trigonal BaCaPd2Ga2 (P-3m1) was studied in r²SCAN, where its L* value equals 86, its CIE 1976 a* coordinate equals -4, its CIE b* equals 13 and its C*ab equals 13. Within r2SCAN with spin–orbit coupling, orthorhombic Ag2CdSiTe2Se2 (Fmm2) is found to have a SOC-induced valence-band spin splitting of 10 meV, a coefficient α of the SOC-induced valence-band spin splitting of 0.43 eV Å, a conduction band spin-splitting energy of 9 meV and a coefficient α of the linear-in-k spin splitting in the conduction band of 0.59 eV Å. RaF2 (Fm-3m) was studied in r2SCAN shifted to the HSE06 gap, where its n∞ equals 1.52, its electronic dielectric constant equals 2.32, its refractive index n (λ = 589 nm) equals 1.53, its constringence equals 91, its threshold energy for direct absorption of 1 per micrometer equals 8.09 eV and its computed offset of the absorption onset above the band gap equals 0.19 eV. Within HSE, trigonal RbAgZrBr6 (P-31c) is found to have a computed E_gap of 3.16 eV. Within r2SCAN+rVV10, 3BS (Pb4O2(SO4)(OH)2) is found to have a 6s orbital population per Pb atom (occupied states) of 1.8, a normalized first moment of the occupied Pb 6s projected density of states about the VBM of -5.68 eV, a 6p orbital population per Pb atom (occupied states) of 1.0, a normalized first moment of the occupied Pb 6p projected density of states about the VBM of -2.95 eV, a 1s orbital population per H atom (occupied states) of 0.3 and a normalized first moment of the occupied H 1s projected density of states about the VBM of -6.08 eV. Within r²SCAN, orthorhombic Ta5V (Cmcm) is found to have a density of states at the Fermi level with spin-orbit coupling of 0.49 per eV per atom and a cohesive energy including spin-orbit coupling of 7.00 eV/atom. Within r2SCAN with spin–orbit coupling, monoclinic Cs2Ge3Cl8 (C2/m) is found to have a SOC-induced valence-band spin splitting of 0.00 meV, a coefficient α of the SOC-induced valence-band spin splitting of 0.00 eV Å, a conduction band spin-splitting energy of 0.00 meV and a coefficient α of the linear-in-k spin splitting in the conduction band of 0.00 eV Å. monoclinic Hf3C2O (C2/m) was studied in r²SCAN, where its shortest Hf–C bond length equals 2.21 Å and its shortest Hf–O bond length equals 2.33 Å.